Calculated properties

When rhombohedral Cr3ReSi4 (chromium rhenium silicide) (#146) is calculated with DFT-PBEsol, the ρ is 7.679 g/cm^3, the mean distance to the closest neighbouring atom is 2.320 Å, the lattice constant a is 6.520 Å, the lattice parameter c is 8.010 Å and the mean distance between the rhenium site and the 13 closest atoms is 2.655 Å.

We ran DFT-PBEsol on Cs2TlMnH6 (Fm-3m) and found that its ρ is 5.379 g/cm^3, its mean distance to the closest neighbouring atom is 2.092 Å, its lattice constant a is 8.688 Å and its mean distance between the H site and its first-shell neighbors is 1.728 Å.

We ran r2SCAN+D3(BJ) on trigonal Ga2NP (#156) and found that its ρ is 5.173 g/cm^3, its mean distance to the closest neighbouring atom is 2.137 Å, its lattice constant a is 3.424 Å, its lattice parameter c is 17.49 Å and its mean distance between the Ga site and its first-shell neighbors is 2.156 Å.

Experiment gives Ni2In (P63/mmc) a = 4.19, c = 5.16 Å (B8_2). We ran DFT-r2SCAN on B82 Ni2In and found that its ρ is 9.412 g/cm^3, its mean distance to the closest neighbouring atom is 2.508 Å, its lattice constant a is 4.269 Å, its lattice parameter c is 5.191 Å and its mean distance between the Ni site and its first-shell neighbors is 2.717 Å.